Calculated properties

amorphous In-Ga-Zn oxide (In:Ga:Zn = 1:4:1), hydroxyl's O at interstitial H (charge -1; with two electrons trapped on metals) by r2SCAN ΔSCF (remark: a learned potential made the glass; some sites may ionize in a larger cell; some sites aren't minima in HSE06; most sites include a lasting rearrangement of the glass; most sites are probably less stable than at charge +1) → scatter (1σ) of the core-level O 1s binding-energy shift (over 34 sites) 0.49 eV
amorphous In-Ga-Zn oxide (In:Ga:Zn = 2:3:1), O atom (of those within 4 Å) whose 1s level changes most at an O vacancy holding one H (charge +1) by r2SCAN ΔSCF (remark: not checked against measurements; a learned potential made the glass; some sites include a lasting rearrangement of the glass) → scatter (1σ) of the core-level O 1s binding-energy shift (over 24 sites) 0.34 eV
non-crystalline In-Ga oxide of metal composition In:Ga = 1:5, O atom (of those within 4 Å) whose 1s level changes most at an O vacancy (charge +2) by LAK ΔSCF on r2SCAN geometries (remark: not checked against measurements; a learned potential made the glass; some sites aren't minima in HSE06; most sites include a lasting rearrangement of the glass) → scatter (1σ) of the core-level O 1s binding-energy shift (over 38 sites) 0.64 eV
non-crystalline In-Zn oxide of metal composition In:Zn = 1:2, hydroxyl's O at an O vacancy holding two H (charge +2) by r2SCAN ΔSCF (remark: a learned potential made the glass) → scatter (1σ) of the core-level O 1s binding-energy shift (over 7 sites) 0.39 eV